Compound & Symmetry & System & Theory & Defect magnetic moment μ in the q = -1 state [μB] & Defect magnetic moment μ in the q = -2 state [μB] \\
\hline
InGaZnO4 & #10 & (Sn(In) + V(In)) complex, ordered alloy structure & hybrid DFT (HSE06) & 1 & 0 \\